Relaxed structures from a DFT study of an extra Ar atom in amorphous WSi2

They can include metastable forms, forms that only their symmetry keeps from distorting, and reference structures, such as a clean host or a free molecule. Many lattices were held, and may come from another functional. Learned potentials proposed many of the starting structures, and made any amorphous part.

A cell of the glass with one added Ar atom (1 Ar, 72 Si and 36 W atoms), relaxed in r2SCAN:
109
Lattice="11.4671 0.0241 0.0447 0.0233 11.587 -0.0918 0.0459 -0.0916 11.9189" pbc="T T T"
Si 2.785 5.195 0.021
Si 7.874 7.226 0.113
W 7.391 4.007 0.254
Si 4.088 9.976 0.442
Si 5.274 2.379 0.477
Si 5.099 5.191 0.543
Si 5.51 7.549 0.679
W 10.255 3.244 0.795
Si 3.309 0.604 0.882
Si 0.073 5.593 0.914
Si 0.717 10.669 0.909
Si 3.081 7.767 1.064
Si 7.853 1.728 1.224
Si 0.636 8.031 1.266
W 5.805 0.068 1.492
W 1.02 1.557 1.659
Si 2.197 3.76 1.81
Si 9.157 5.309 1.944
Si 7.513 9.781 1.892
W 9.335 7.864 2.088
Si 9.922 10.518 2.127
W 6.657 6.116 2.348
Si 6.005 3.73 2.484
Si 10.117 1.369 2.576
W 1.894 6.145 2.574
W 5.111 9.092 2.583
W 3.993 2.172 2.696
Si 4.268 6.799 3.029
W 8.449 3.209 3.132
W 11.41 4.004 3.138
Si 1.103 11.494 3.328
Si 6.521 1.52 3.375
W 0.282 9.186 3.377
Si 10.775 6.495 3.523
Si 3.627 4.406 3.641
Si 7.368 8.204 3.691
Si 2.805 9.761 3.728
Si 4.72 11.441 3.653
Si 1.824 2.365 3.949
Si 9.415 9.313 4.33
W 7.188 10.806 4.316
Si 8.413 5.235 4.663
Si 5.989 6.299 4.766
Si 8.655 1.197 4.856
Si 1.439 4.788 4.922
Si 1.045 7.172 4.914
Si 4.384 8.532 4.997
W 2.78 0.34 5.234
Si 10.523 2.959 5.174
Ar 5.838 3.46 5.418
W 3.475 6.266 5.368
Si 0.349 10.844 5.548
W 10.618 5.58 5.854
Si 6.727 9.03 6.014
Si 5.542 0.335 6.074
W 2.053 8.93 6.216
Si 1.059 1.948 6.263
Si 9.469 8.1 6.332
W 8.477 3.29 6.406
Si 8.583 10.712 6.465
W 7.548 6.493 6.644
Si 3.724 2.062 6.754
W 10.307 0.969 6.91
Si 3.158 4.383 6.944
Si 3.826 10.553 7.088
Si 0.82 4.189 7.176
Si 5.229 5.823 7.175
Si 0.158 7.453 7.267
W 4.894 8.266 7.468
W 1.691 0.091 7.82
Si 9.232 5.079 7.819
Si 2.822 6.906 7.798
W 10.776 9.861 7.79
Si 8.088 1.265 8.013
W 5.77 1.874 8.145
Si 7.016 4.354 8.197
W 7.809 9.032 8.286
Si 6.071 10.872 8.424
Si 9.95 2.928 8.585
Si 1.561 9.354 8.694
W 0.929 2.409 8.894
Si 4.723 4.025 8.919
W 11.236 5.544 9.031
Si 9.958 7.904 9.117
Si 3.433 1.664 9.158
Si 8.923 11.055 9.276
Si 11.105 0.374 9.434
W 2.418 4.845 9.354
Si 6.222 7.587 9.516
W 8.22 6.152 9.706
Si 4.396 9.371 9.846
Si 2.722 11.11 9.968
Si 1.372 6.925 10.233
Si 6.072 5.255 10.341
Si 6.707 2.281 10.373
Si 11.116 9.679 10.447
W 5.043 0.401 10.626
Si 9.035 2.357 10.736
W 4.02 6.926 10.682
Si 0.579 4.024 10.925
Si 9.771 4.949 11.116
Si 0.476 1.728 11.221
W 1.994 9.071 11.172
Si 7.51 0.001 11.406
W 10.542 7.354 11.43
W 6.446 9.347 11.429
W 2.879 2.594 11.495
W 10.066 0.186 11.786
Si 9.039 9.402 11.829

A cell of the glass after its guest was taken out (72 Si and 36 W atoms), relaxed in r2SCAN:
108
Lattice="11.4671 0.0241 0.0447 0.0233 11.587 -0.0918 0.0459 -0.0916 11.9189" pbc="T T T"
Si 2.77 5.111 -0.021
Si 7.832 7.272 0.094
W 7.373 4.01 0.279
Si 5.23 2.412 0.501
Si 4.01 10.035 0.545
Si 5.094 5.173 0.6
W 10.271 3.244 0.733
Si 5.471 7.521 0.702
Si 0.131 5.552 0.838
Si 0.69 10.679 0.926
Si 3.397 0.791 0.963
Si 3.063 7.755 1.113
Si 7.788 1.737 1.246
Si 0.605 7.99 1.271
W 5.77 0.102 1.571
W 1.072 1.579 1.646
Si 2.442 3.67 1.812
Si 9.158 5.301 1.882
Si 7.476 9.682 1.988
W 9.308 7.861 2.074
Si 9.903 10.512 2.11
W 6.638 6.095 2.384
Si 10.112 1.375 2.501
Si 6.019 3.728 2.609
W 1.872 6.085 2.579
W 5.085 9.013 2.63
W 4.085 2.174 3.093
W 11.401 4.012 3.057
Si 4.229 6.745 3.129
W 8.459 3.194 3.15
Si 1.166 11.483 3.308
W 0.269 9.184 3.37
Si 10.722 6.496 3.518
Si 6.559 1.537 3.558
Si 4.74 11.282 3.713
Si 2.789 9.709 3.785
Si 3.657 4.353 3.889
Si 7.385 8.035 3.874
Si 1.72 2.34 3.96
Si 9.403 9.317 4.303
W 7.212 10.798 4.305
Si 8.4 5.264 4.596
Si 1.381 4.766 4.825
Si 5.887 5.865 4.778
Si 8.681 1.191 4.883
Si 1.031 7.164 4.898
Si 4.341 8.403 5.036
W 2.806 0.326 5.236
Si 10.481 3.001 5.152
W 3.434 6.134 5.525
Si 0.329 10.852 5.52
Si 4.434 2.288 5.649
W 10.603 5.582 5.826
Si 6.71 9.066 6.03
Si 5.538 0.221 6.078
W 2.044 8.908 6.236
Si 1.143 1.989 6.287
W 8.368 3.335 6.341
Si 9.465 8.133 6.326
W 7.517 6.581 6.512
Si 8.586 10.741 6.465
W 10.324 1.002 6.893
Si 1.155 4.321 7.129
Si 3.793 10.581 7.122
Si 3.851 4.055 7.284
Si 5.265 5.967 7.283
Si 0.129 7.459 7.258
W 4.893 8.336 7.492
W 1.615 0.034 7.766
Si 9.146 5.131 7.757
W 10.745 9.865 7.795
W 5.763 2.135 7.949
Si 2.815 7.023 7.884
Si 8.065 1.37 7.965
Si 6.889 4.433 8.127
W 7.78 9.112 8.306
Si 6.051 10.998 8.39
Si 9.985 3.018 8.509
Si 1.55 9.381 8.748
Si 3.465 1.403 8.755
W 0.961 2.472 8.804
W 11.235 5.504 8.928
Si 9.912 7.918 9.111
Si 8.911 11.172 9.236
W 2.425 4.945 9.306
Si 11.12 0.417 9.394
Si 4.516 3.582 9.592
Si 6.193 7.672 9.595
W 8.175 6.175 9.694
Si 4.317 9.482 9.931
Si 2.558 11.318 10.149
Si 1.303 6.971 10.19
Si 6.711 2.299 10.3
Si 6.008 5.257 10.34
Si 11.063 9.69 10.451
W 5.062 0.432 10.566
Si 9.033 2.395 10.668
W 3.975 6.919 10.714
Si 0.626 4.021 10.853
Si 9.769 4.931 11.04
W 2.861 2.411 11.142
Si 0.462 1.719 11.162
W 1.952 9.094 11.222
Si 7.492 -0.014 11.422
W 10.514 7.337 11.411
W 6.388 9.394 11.543
W 10.032 0.215 11.771
Si 9 9.42 11.86

A cell of the glass with one added Ar atom (1 Ar, 72 Si and 36 W atoms), relaxed in r2SCAN:
109
Lattice="11.4671 0.0241 0.0447 0.0233 11.587 -0.0918 0.0459 -0.0916 11.9189" pbc="T T T"
Si 2.636 5.231 0.004
Si 7.909 7.09 0.306
W 7.499 3.894 0.388
Si 4.075 9.858 0.377
Si 5.263 2.386 0.522
W 10.271 3.34 0.659
Si 5.478 7.175 0.651
Si 3.244 0.53 0.769
Si 0.139 5.607 0.764
Si 0.739 10.67 0.825
Si 3.124 7.673 1.02
Si 7.855 1.569 1.184
Si 0.652 8.03 1.206
W 5.761 11.548 1.335
W 0.966 1.598 1.543
Si 7.299 9.462 1.585
Si 2.165 3.787 1.787
Si 9.182 5.306 1.942
W 9.213 7.997 2.175
Si 9.831 10.515 2.25
Si 10.076 1.384 2.338
W 6.732 5.992 2.449
Si 5.916 3.682 2.465
W 1.865 6.129 2.542
W 5.056 8.917 2.486
W 3.806 2.155 2.638
W 11.273 4.062 3.016
Si 4.311 6.578 3.032
W 8.394 3.089 3.151
Si 1.17 11.509 3.181
W 0.377 9.217 3.294
Si 6.644 1.274 3.402
Si 10.716 6.546 3.488
Si 2.854 9.762 3.634
Si 3.499 4.299 3.743
W 7.607 10.412 3.802
Si 4.977 11.144 3.755
Si 1.601 2.394 3.862
Si 7.438 7.732 4.035
Si 9.672 9.087 4.394
Si 8.832 1.012 4.644
Si 8.33 5.277 4.618
Si 1.275 4.827 4.733
Si 4.793 1.888 4.8
Si 0.999 7.228 4.834
Si 4.313 8.327 4.836
Si 5.758 5.627 4.859
W 2.841 0.362 5.057
Si 10.273 3.06 5.051
Si 0.308 10.944 5.438
W 3.308 6.122 5.483
Si 6.125 3.482 5.7
W 10.521 5.629 5.809
Si 6.806 9.194 5.821
Si 0.954 1.954 6.148
W 2.027 9.029 6.078
Si 8.798 10.623 6.186
Si 9.444 8.015 6.362
W 8.383 3.482 6.543
W 7.338 6.635 6.557
Si 3.992 4.059 6.719
Ar 6.273 0.529 6.764
W 10.206 1.081 6.813
Si 3.805 10.654 6.825
Si 3.351 1.921 6.96
Si 0.954 4.422 7.013
Si 0.151 7.498 7.193
W 4.966 8.566 7.213
Si 4.909 6.111 7.607
W 1.7 0.064 7.75
W 10.783 9.93 7.695
Si 9.103 5.363 7.823
Si 2.798 7.447 7.814
W 5.734 2.619 8.201
W 7.888 9.155 8.169
Si 8.128 1.86 8.449
Si 6.904 4.775 8.36
W 2.71 5.208 8.547
Si 10.139 3.224 8.563
Si 1.491 9.397 8.644
W 1.086 2.611 8.702
W 11.199 5.586 8.933
Si 6.002 10.406 8.952
Si 8.916 11.285 8.987
Si 10.025 8.039 9.094
Si 3.464 1.634 9.25
Si 6.156 7.587 9.151
Si 11.189 0.478 9.326
W 8.187 6.493 9.8
Si 4.199 9.032 9.784
Si 2.801 11.042 9.861
Si 4.376 4.042 9.962
Si 1.47 6.717 10.239
Si 6.669 2.379 10.432
Si 11.16 9.77 10.431
W 4.083 6.676 10.56
W 5.111 0.423 10.679
Si 9.057 2.367 10.661
Si 0.742 4.148 10.726
Si 6.198 5.316 10.883
Si 9.774 4.999 10.965
Si 0.479 1.87 11.062
W 2.009 9.004 11.084
W 6.399 9.079 11.234
Si 7.549 11.36 11.295
W 10.607 7.395 11.375
W 2.933 2.633 11.482
W 10.048 0.234 11.716
Si 9.148 9.394 11.864

A cell of the glass after its guest was taken out (72 Si and 36 W atoms), relaxed in r2SCAN:
108
Lattice="11.4671 0.0241 0.0447 0.0233 11.587 -0.0918 0.0459 -0.0916 11.9189" pbc="T T T"
Si 2.715 5.328 -0.022
Si 9.092 9.537 0.002
Si 7.901 7.221 0.292
Si 4.107 9.866 0.341
W 7.511 3.901 0.386
Si 5.275 2.363 0.455
Si 3.242 0.575 0.635
Si 5.469 7.306 0.633
W 10.242 3.339 0.688
Si 0.102 5.64 0.802
Si 0.768 10.697 0.762
Si 3.104 7.721 1.015
Si 7.805 1.575 1.207
Si 0.635 8.076 1.207
W 5.711 11.566 1.341
W 0.983 1.574 1.516
Si 7.236 9.52 1.628
Si 2.139 3.793 1.735
Si 9.165 5.339 1.957
W 9.16 8.042 2.226
Si 9.782 10.546 2.347
Si 10.076 1.369 2.357
Si 5.896 3.702 2.405
W 6.705 6.011 2.419
W 1.87 6.126 2.528
W 3.836 2.124 2.611
W 5.022 8.897 2.566
W 11.277 4.065 3.015
Si 4.316 6.56 3.059
W 8.388 3.102 3.157
Si 1.128 11.472 3.182
W 0.311 9.175 3.344
Si 6.523 1.371 3.401
Si 10.7 6.586 3.497
Si 3.487 4.304 3.647
Si 2.794 9.717 3.695
Si 1.613 2.332 3.833
Si 4.883 11.141 3.752
W 7.465 10.501 3.904
Si 7.344 7.787 4.069
Si 9.578 9.164 4.461
Si 8.349 5.307 4.607
Si 8.738 1.076 4.708
Si 1.292 4.79 4.724
Si 4.527 2.066 4.912
Si 5.773 5.538 4.87
Si 1.001 7.186 4.862
Si 4.266 8.265 4.881
W 2.782 0.317 5.082
Si 10.342 3.032 5.071
W 3.329 6.027 5.505
Si 0.341 10.914 5.457
Si 6.247 3.312 5.63
W 10.552 5.617 5.796
Si 6.602 9.25 5.9
Si 1.01 1.974 6.191
W 2.015 8.929 6.175
Si 8.577 10.773 6.258
Si 9.346 8.082 6.436
W 8.427 3.474 6.518
Si 4.028 3.807 6.529
W 7.341 6.604 6.561
W 10.233 1.045 6.844
Si 4.306 0.942 7.008
Si 0.972 4.35 7.005
Si 3.835 10.38 7.132
Si 0.108 7.492 7.202
W 4.86 8.233 7.263
Si 4.963 5.813 7.612
W 1.756 0.147 7.74
W 10.734 9.953 7.708
Si 9.151 5.386 7.803
Si 2.683 7.096 7.869
Si 8.023 1.646 8.193
W 5.692 2.632 8.221
W 7.752 9.326 8.17
Si 6.145 11.426 8.265
Si 7.007 4.742 8.38
Si 10.041 3.203 8.571
W 2.867 4.694 8.569
Si 1.486 9.416 8.647
W 0.983 2.566 8.746
W 11.249 5.564 8.93
Si 3.351 1.803 9.073
Si 9.988 8.08 9.095
Si 8.981 11.31 9.148
Si 6.226 7.627 9.18
Si 11.226 0.445 9.36
Si 4.409 9.314 9.676
W 8.244 6.503 9.798
Si 2.83 11.076 9.853
Si 4.611 4.075 10.185
Si 1.485 6.695 10.255
Si 6.753 2.345 10.411
W 4.125 6.813 10.429
Si 11.152 9.755 10.438
W 5.056 0.5 10.541
Si 9.092 2.399 10.627
Si 0.79 4.197 10.746
Si 6.27 5.512 10.939
Si 9.807 5.004 10.969
Si 0.435 1.907 11.084
W 2.014 9.01 11.053
W 6.435 9.153 11.22
Si 7.492 11.415 11.273
W 2.917 2.777 11.431
W 10.582 7.414 11.392
W 10.048 0.24 11.7

A cell of the glass with one added Ar atom (1 Ar, 72 Si and 36 W atoms), relaxed in r2SCAN:
109
Lattice="11.4671 0.0241 0.0447 0.0233 11.587 -0.0918 0.0459 -0.0916 11.9189" pbc="T T T"
Si 7.771 7.297 0.118
W 7.411 3.995 0.313
Si 5.154 2.524 0.544
Si 5.415 7.336 0.634
Si 3.929 10.027 0.561
W 10.219 3.291 0.65
Si 0.12 5.556 0.807
Si 0.65 10.717 0.894
Si 3.383 0.84 1.033
Si 3.057 7.643 0.986
Si 7.846 1.703 1.218
Si 0.595 8.001 1.273
W 5.733 0.118 1.468
W 1.08 1.661 1.611
Si 2.586 3.616 1.686
Si 7.436 9.552 1.843
Si 9.174 5.305 1.858
Si 9.785 10.439 1.916
W 9.351 7.868 1.994
W 6.739 6.148 2.385
Si 10.132 1.503 2.499
Si 5.948 3.848 2.474
W 1.889 6.049 2.514
W 5.091 9.042 2.56
W 11.316 4.009 3.033
Si 4.306 6.71 3.028
W 4.136 2.191 3.227
W 8.371 3.247 3.154
Si 1.3 11.529 3.187
W 0.235 9.314 3.313
Si 6.594 1.452 3.364
Si 10.732 6.468 3.448
Si 2.822 9.758 3.71
Si 3.518 4.407 3.772
Si 1.699 2.399 3.931
Si 7.301 8.002 3.904
Si 4.903 11.27 3.888
W 7.428 10.711 4.049
Si 10.033 11.413 4.098
Si 9.444 8.994 4.279
Si 8.386 5.423 4.504
Si 5.793 5.506 4.714
Si 1.317 4.776 4.814
Si 1.002 7.195 4.787
Si 4.317 8.407 4.932
Si 8.36 1.363 4.98
Si 10.335 3.044 5.094
Si 6.064 3.179 5.106
W 2.743 0.347 5.211
W 3.329 6.22 5.391
Si 0.421 10.862 5.535
W 10.541 5.613 5.78
Si 6.667 9.162 5.945
Si 3.965 2.379 5.982
Si 1.041 1.986 6.229
W 1.978 8.906 6.183
Si 8.682 10.584 6.33
W 8.245 3.441 6.359
Si 9.459 8.083 6.354
W 7.432 6.627 6.454
Ar 6.073 0.463 6.819
W 10.223 1.011 6.751
Si 5.183 6.02 7.031
Si 3.695 10.581 6.959
Si 0.965 4.269 7.09
Si 3.572 4.27 7.246
Si 0.125 7.446 7.223
W 4.832 8.409 7.423
Si 9.064 5.27 7.726
W 1.541 0.078 7.775
Si 2.768 6.982 7.779
W 10.754 9.874 7.778
W 5.633 2.604 8.048
Si 6.845 4.73 8.233
W 7.773 9.067 8.264
Si 8.019 1.92 8.409
Si 10.021 3.135 8.407
Si 1.561 9.405 8.7
Si 8.678 11.303 8.665
Si 3.421 1.531 8.786
W 0.892 2.417 8.789
W 11.1 5.503 8.914
Si 9.929 7.949 9.092
Si 5.894 10.395 9.06
W 2.229 4.926 9.208
Si 10.891 0.42 9.366
Si 6.102 7.632 9.501
Si 4.417 4.041 9.742
W 8.135 6.306 9.692
Si 4.092 9.196 9.999
Si 2.493 11.384 10.113
Si 1.237 6.89 10.262
Si 6.576 2.42 10.394
Si 11.03 9.762 10.422
W 4.99 0.568 10.629
W 3.949 6.746 10.582
Si 8.917 2.323 10.689
Si 0.529 3.969 10.829
Si 6.064 5.419 10.831
Si 9.703 4.96 10.992
Si 0.438 1.669 11.136
W 2.83 2.478 11.161
W 1.889 9.094 11.18
Si 7.46 -0.001 11.314
W 10.478 7.368 11.398
W 6.309 9.376 11.483
Si 8.921 9.475 11.684
Si 2.583 5.094 11.834
W 10.014 0.28 11.919

A cell of the glass after its guest was taken out (72 Si and 36 W atoms), relaxed in r2SCAN:
108
Lattice="11.4671 0.0241 0.0447 0.0233 11.587 -0.0918 0.0459 -0.0916 11.9189" pbc="T T T"
W 7.37 4.032 0.248
Si 7.768 7.128 0.191
Si 5.207 2.475 0.36
Si 3.965 10.073 0.544
W 10.229 3.313 0.67
Si 5.413 7.258 0.686
Si 0.152 5.561 0.804
Si 0.655 10.744 0.848
Si 3.406 0.927 1.049
Si 3.082 7.741 1.086
Si 7.827 1.754 1.181
Si 0.617 8.019 1.266
W 5.698 0.12 1.541
W 1.048 1.655 1.589
Si 2.599 3.611 1.69
Si 9.179 5.326 1.851
Si 7.432 9.622 1.875
Si 9.82 10.449 1.872
W 9.332 7.884 2.028
Si 5.915 3.802 2.409
Si 10.108 1.5 2.483
W 1.908 6.039 2.525
W 6.735 6.084 2.462
W 5.067 9.034 2.585
W 11.352 4.032 3.034
W 8.372 3.255 3.118
Si 4.317 6.693 3.096
Si 1.235 11.514 3.162
W 4.104 2.176 3.28
W 0.198 9.294 3.316
Si 6.566 1.51 3.357
Si 10.723 6.502 3.491
Si 2.794 9.749 3.713
Si 3.52 4.403 3.808
Si 7.292 8.07 3.83
Si 1.674 2.403 3.923
Si 4.886 11.287 3.989
W 7.363 10.765 4.133
Si 9.964 11.419 4.11
Si 9.394 9.06 4.32
Si 8.376 5.397 4.529
Si 1.301 4.808 4.823
Si 5.796 5.427 4.799
Si 0.999 7.225 4.858
Si 4.318 8.412 4.948
Si 8.282 1.377 5.001
Si 10.332 3.047 5.074
W 2.667 0.338 5.173
Si 6.02 3.081 5.221
W 3.314 6.216 5.458
Si 0.373 10.845 5.542
W 10.52 5.633 5.817
Si 6.683 9.147 5.942
Si 4.037 2.152 6.081
Si 1.053 2.039 6.232
W 2.018 8.968 6.2
W 8.258 3.42 6.365
Si 9.399 8.127 6.392
W 7.445 6.569 6.503
Si 8.434 10.79 6.506
W 10.24 1.04 6.75
Si 3.85 10.783 6.919
Si 1.006 4.331 7.103
Si 5.184 6.02 7.124
Si 3.61 4.193 7.227
Si 0.096 7.511 7.241
W 4.851 8.434 7.404
W 1.558 0.097 7.745
Si 9.069 5.203 7.797
Si 2.795 7.061 7.839
W 10.683 9.914 7.794
Si 7.991 1.346 7.975
W 5.717 2.291 7.95
Si 6.811 4.583 8.251
W 7.719 9.122 8.293
Si 5.931 11.063 8.271
Si 9.918 3.029 8.495
Si 1.527 9.436 8.71
Si 3.456 1.434 8.783
W 0.898 2.467 8.764
W 11.164 5.556 8.917
Si 9.865 7.956 9.108
W 2.307 4.973 9.243
Si 10.976 0.466 9.321
Si 8.791 11.15 9.29
Si 6.073 7.669 9.494
Si 4.481 3.796 9.589
W 8.098 6.274 9.713
Si 4.308 9.503 9.877
Si 2.517 11.349 10.117
Si 1.254 7.005 10.16
Si 6.68 2.269 10.285
Si 11.039 9.728 10.417
W 5.043 0.401 10.557
Si 8.989 2.406 10.636
Si 5.916 5.359 10.639
W 3.884 6.941 10.638
Si 0.591 4.011 10.832
Si 9.716 4.972 10.991
Si 0.43 1.71 11.118
W 2.857 2.47 11.14
W 1.931 9.131 11.184
W 10.494 7.358 11.397
Si 7.426 11.506 11.375
W 6.304 9.278 11.537
Si 8.899 9.36 11.705
W 9.969 0.242 11.787
Si 2.68 5.11 11.836

A cell of the glass after its guest was taken out (72 Si and 36 W atoms), relaxed in r2SCAN:
108
Lattice="11.4671 0.0241 0.0447 0.0233 11.587 -0.0918 0.0459 -0.0916 11.9189" pbc="T T T"
Si 7.806 7.204 0.092
W 7.384 4.049 0.215
Si 5.196 2.542 0.378
Si 3.998 10.093 0.486
Si 5.436 7.308 0.605
W 10.247 3.258 0.714
Si 0.198 5.543 0.796
Si 0.653 10.674 0.909
Si 3.412 0.936 1.019
Si 3.097 7.74 1.019
Si 7.865 1.809 1.167
Si 0.624 7.996 1.231
W 5.731 0.151 1.554
W 1.065 1.627 1.628
Si 2.562 3.626 1.671
Si 9.23 5.341 1.84
Si 7.452 9.598 1.862
W 9.346 7.86 2.046
Si 9.76 10.552 2.219
Si 5.945 3.9 2.341
W 6.775 6.179 2.352
Si 10.171 1.462 2.533
W 1.931 6.093 2.526
W 5.083 9.099 2.533
Si 4.369 6.777 3.016
W 8.433 3.275 3.142
W 11.42 4.067 3.072
W 4.148 2.247 3.214
Si 1.104 11.504 3.244
Si 6.697 1.484 3.324
W 0.256 9.19 3.319
Si 10.768 6.532 3.513
Si 3.592 4.498 3.691
Si 2.778 9.787 3.695
Si 7.398 8.081 3.849
Si 1.744 2.439 3.937
Si 4.84 11.303 3.896
W 7.35 10.786 4.17
Si 9.464 9.255 4.344
Si 8.454 5.38 4.537
Si 8.922 1.132 4.703
Si 5.839 5.642 4.713
Si 6.157 3.289 4.794
Si 1.417 4.829 4.875
Si 1.038 7.207 4.9
Si 4.366 8.528 4.925
W 2.706 0.37 5.151
Si 10.478 3.061 5.162
W 3.417 6.316 5.369
Si 0.304 10.843 5.479
W 10.582 5.593 5.838
Si 6.672 1.033 5.865
Si 4.131 2.287 6.011
Si 6.722 9.115 5.951
Si 1.099 1.981 6.241
W 8.252 3.234 6.245
W 2.033 8.99 6.185
Si 9.441 8.085 6.34
W 7.476 6.554 6.489
Si 8.579 10.729 6.469
W 10.308 1.002 6.845
Si 3.304 4.334 6.932
Si 3.868 10.783 6.889
Si 0.882 4.229 7.135
Si 5.195 5.965 7.138
Si 0.124 7.47 7.261
W 4.873 8.422 7.396
W 1.568 0.05 7.733
Si 9.044 5.046 7.733
Si 2.83 7.028 7.782
W 10.728 9.865 7.789
W 5.781 1.93 7.992
Si 8.106 1.211 8.081
Si 6.748 4.436 8.154
W 7.749 9.063 8.265
Si 5.934 10.906 8.384
Si 9.937 2.947 8.523
Si 1.551 9.385 8.696
Si 3.473 1.392 8.767
W 0.961 2.375 8.808
W 11.115 5.493 8.947
Si 9.872 7.908 9.103
W 2.315 4.939 9.168
Si 4.524 3.811 9.273
Si 11.005 0.397 9.38
Si 8.83 10.994 9.379
Si 6.133 7.632 9.503
W 8.119 6.169 9.645
Si 4.314 9.476 9.881
Si 2.516 11.314 10.086
Si 1.252 6.938 10.175
Si 6.697 2.237 10.313
Si 11.054 9.669 10.425
Si 5.903 5.28 10.549
W 4.995 0.418 10.63
W 3.893 6.923 10.56
Si 9.013 2.356 10.671
Si 0.589 4.005 10.83
Si 9.71 4.937 11.041
W 2.851 2.522 11.107
Si 0.455 1.693 11.17
W 1.951 9.106 11.16
W 10.483 7.322 11.402
Si 7.431 -0.024 11.482
W 6.363 9.336 11.502
W 10.005 0.195 11.8
Si 2.707 5.094 11.771
Si 8.989 9.393 11.846

A cell of the glass with one added Ar atom (1 Ar, 72 Si and 36 W atoms), relaxed in r2SCAN:
109
Lattice="11.6974 -0.0745 -0.1425 -0.0746 11.8536 -0.1595 -0.1432 -0.1586 11.5846" pbc="T T T"
W 10.601 3.075 -0.068
W 3.987 10.676 -0.017
W 4.376 4.227 0.053
W 1.509 5.322 0.163
Si 6.422 5.621 0.172
Si 6.626 3.037 0.316
W 11.384 7.811 0.467
Si 10.422 10.217 0.549
Si 9.19 1.022 0.732
W 5.527 7.921 0.668
W 2.948 1.537 0.992
Si 7.671 9.083 1.121
W 8.541 6.626 1.152
W 2.512 8.212 1.181
Si 1.036 3.003 1.318
Si 10.776 5.315 1.262
W -0.018 0.566 1.641
Si 8.579 3.982 1.641
Si 3.639 6.093 1.606
Si 5.1 0.446 1.798
Si 4.826 2.762 2.11
Si 9.812 8.49 2.276
Si 4.51 9.415 2.278
Si 0.548 9.798 2.294
W 7.285 1.761 2.368
Si 10.352 2.429 2.377
Si 1.195 6.364 2.422
W 8.711 10.977 2.385
W 2.627 11.159 2.366
W 2.717 4.064 2.75
Si 6.577 7.613 2.852
Si 1.625 1.543 3.293
Si 6.42 10.993 3.301
Ar 5.775 5.044 3.36
Si 8.383 6.062 3.647
Si 10.875 -0.121 3.747
W 10.825 6.291 3.663
Si 2.777 8.282 3.669
W 9.283 3.657 4.218
Si 0.646 4.43 4.226
Si 8.214 9.405 4.302
Si 6.993 3.041 4.428
W 10.687 9.348 4.412
Si 8.348 0.846 4.478
Si 3.986 2.893 4.627
Si 2.852 5.856 4.551
Si 1.559 10.307 4.591
W 5.689 1.103 4.706
W 4.446 9.981 4.726
Si 3.278 0.471 4.752
Si 11.009 2.063 5.134
Si 0.852 7.752 5.125
W 6.87 7.577 5.288
Si 4.432 7.449 5.406
Si 9.403 7.515 5.496
W 1.736 2.556 5.684
Si 7.649 5.047 5.891
Si 10.321 5.247 6.01
Si 9.362 10.877 6.033
Si 6.648 9.959 6.114
W 0.056 -0.064 6.23
Si 8.777 2.72 6.406
W 1.221 5.667 6.439
Si 5.038 11.639 6.658
W 2.524 11.367 6.803
Si 5.589 2.294 6.853
Si 3.256 4.261 6.891
Si 5.48 5.295 6.925
Si 11.112 9.219 6.864
W 7.626 0.572 6.971
Si 3.615 9.141 7.055
Si 10.248 1.286 7.498
Si 0.172 3.74 7.493
Si 3.346 6.783 7.571
Si 3.44 1.808 7.711
W 8.609 6.484 7.695
Si 6.453 8.082 7.784
Si 1.021 1.524 7.934
Si 11.139 6.665 7.988
W 7.187 3.65 8.123
W 1.386 8.335 8.175
Si 9.64 4.238 8.251
Si 0.843 10.832 8.52
W 10.051 10.862 8.468
W 6.74 10.634 8.597
Si 8.687 8.825 8.653
Si 4.208 10.92 8.916
Si 4.553 3.775 9.102
Si 6.489 1.357 9.207
W 4.485 8.444 9.295
W 5.497 6.032 9.381
W 8.938 1.076 9.68
W 2.434 0.709 9.757
Si 0.237 3.899 9.805
Si 7.833 5.767 10.015
Si 0.769 6.925 10.126
Si -0.18 9.349 10.16
Si 11.511 0.93 10.316
W 10.245 5.512 10.309
Si 8.336 3.482 10.418
Si 2.264 9.011 10.431
Si 8.549 10.535 10.525
Si 2.291 2.984 10.652
Si 4.608 1.38 10.842
Si 3.322 6.544 10.795
Si 9.136 7.881 10.783
Si 6.069 9.675 10.842
Si 1.327 11.161 11.384
W 6.755 0.242 11.479
